Computed values

rock-salt MgO, (001) film at +1% biaxial strain, space group I4/mmm by r²SCAN+rVV10 (remark: not checked against measurements) → calculated E_gap 5.6 eV
polar orthorhombic Hf₀.₅Zr₀.₅O₂ (space group 29) with cation-site Gd at 6.25% and compensating O vacancies on 1.56% of the O sublattice, (001) film at -3% biaxial strain, one quasi-random Hf15Zr15Gd2O63 cell, lowest unconstrained path found for polarization reversal in 32 formula units by HSE06 on r²SCAN+rVV10 geometries (remark: 4f levels left out) → calculated E_gap (at the transition state) 5.0 eV
titanium-doped ZrO₂, monoclinic P21/c polymorph, 6.25% cation-site doping, clamped to the polar phase's (111) plane at +3% biaxial strain, in its own lowest orientation, one quasi-random Zr30Ti2O64 cell by HSE06 on r²SCAN+rVV10 geometries (remark: not checked against measurements) → calculated E_gap (counting any defect levels) 4.8 eV
ZrO₂, tetragonal, S.G. P42/nmc, cation sites 3.12% In and 3.12% Ta, stress-free, one quasi-random Zr30InTaO64 cell by r²SCAN+rVV10 (remark: not checked against measurements) → calculated E_gap (counting any defect levels) 4.4 eV
Al-doped, O-deficient tetragonal HfO₂ (P42/nmc) with Al on 12.5% of cation sites and compensating vacancies on 3.12% of O sites, clamped to the polar phase's (111) plane at 0% biaxial strain, in its own lowest orientation, one quasi-random Hf28Al4O62 cell by GGA-PBEsol (remark: not checked against measurements; the tetragonal cell is distorted, and is tetragonal only on average) → calculated E_gap (counting any defect levels) 4.2 eV
antipolar Pbca-Hf₀.₅Zr₀.₅O₂ with 6.25% of the host cations replaced by titanium, clamped to the polar phase's (001) plane at +2% biaxial strain, in its own lowest orientation, one quasi-random Hf15Zr15Ti2O64 cell by HSE06 on r²SCAN+rVV10 geometries (remark: not checked against measurements) → calculated E_gap (counting any defect levels) 4.6 eV
ZrO₂, tetragonal, S.G. P42/nmc, N on 3.12% of anion sites, compensating O vacancies on 1.56% of O sites, clamped to the polar phase's (111) plane at 0% biaxial strain, in its own lowest orientation, Zr32O61N2 cell by r²SCAN+rVV10 (remark: not checked against measurements) → calculated E_gap (counting any defect levels) 4.0 eV
anatase TiO2 with 1 Y for Ti and 1 Ta for Ti in 16 formula units, lowest arrangement found, stress-free, space group P1 by HSE06 on r²SCAN+rVV10 geometries (remark: not checked against measurements) → calculated E_gap 3.7 eV
B-doped, O-deficient anatase TiO₂ (2 B_Ti + 1 V_O in 8 f.u.), lowest arrangement found, stress-free, space group P1 by DD-PBE0 on r²SCAN+rVV10 geometries (remark: not checked against measurements; the anatase cell is probably only metastable) → calculated E_gap 3.9 eV
polar orthorhombic (Pca21) HfO2, (111) film at -2% biaxial strain, lowest unconstrained path found for polarization reversal in 32 formula units by HSE06 on r²SCAN+rVV10 geometries → calculated E_gap (at the transition state) 6.2 eV
a 3-layer stack of GaS in AbbA CaaC AccA stacking, sites lettered from the bottom, anions in capitals by rev-vdW-DF2 with spin-orbit coupling (remark: not checked against measurements) → calculated E_gap 1.9 eV
Mg-Ti co-doped h-BN-like GaN (12.5% Mg, 12.5% Ti of cation sites), constrained to be planar, stress-free, one quasi-random Ga36Mg6Ti6N48 cell by GGA-PBEsol (remark: the same calculation in HSE06 missed its lab check) → calculated E_gap (counting any defect levels) 1.4 eV
anatase-phase TiO₂ with 1 Ti replaced by Sr and 2 O replaced by F in a cell of 16 formula units, lowest arrangement found, stress-free, space group P-4m2 by r²SCAN+rVV10 (remark: not checked against measurements) → calculated E_gap 2.5 eV
Sc-substituted wurtzite AlN (41.7% cation-site substitution), (0001) film at -2% biaxial strain, one quasi-random Al28Sc20N48 cell by HSE06 on r²SCAN+rVV10 geometries (remark: this method missed its lab check) → calculated E_gap (counting any defect levels) 4.7 eV
polar orthorhombic (Pca21) Hf₀.₅Zr₀.₅O₂ with Sn on 18.8% of the cation sites, stress-free, one quasi-random Hf13Zr13Sn6O64 cell, uniform polarization reversal with oxygen crossing the cation planes, through Pbcm by HSE06 on r²SCAN+rVV10 geometries → calculated E_gap (at the transition state) 4.9 eV
polar orthorhombic Hf₀.₅Zr₀.₅O₂ (space group 29) with cation-site Er at 18.8% and compensating O vacancies on 4.69% of the O sublattice, stress-free, one quasi-random Hf13Zr13Er6O61 cell by LDA (remark: not checked against measurements; the polar phase is strongly distorted; a more distorted form of the stress-free polar phase is lower; 4f levels left out) → calculated E_gap (counting any defect levels) 3.8 eV
TiO₂ in the anatase structure, (101) film at -2% biaxial strain, space group C2/m by LDA (remark: not checked against measurements) → calculated E_gap 2.1 eV
monoclinic (P21/c) ZrO2 with Be on 3.12% of the cation sites and compensating vacancies on 1.56% of the O sites, stress-free, one quasi-random Zr31BeO63 cell by HSE06 on r²SCAN+rVV10 geometries (remark: not checked against measurements) → calculated E_gap (counting any defect levels) 5.2 eV
polar orthorhombic (Pca21) ZrO2 with Sr on 3.12% of the cation sites and compensating vacancies on 1.56% of the O sites, clamped to the polar phase's (111) plane at +3% biaxial strain, in its own lowest orientation, one quasi-random Zr31SrO63 cell by HSE06 on r²SCAN+rVV10 geometries (remark: not checked against measurements) → calculated E_gap (counting any defect levels) 5.1 eV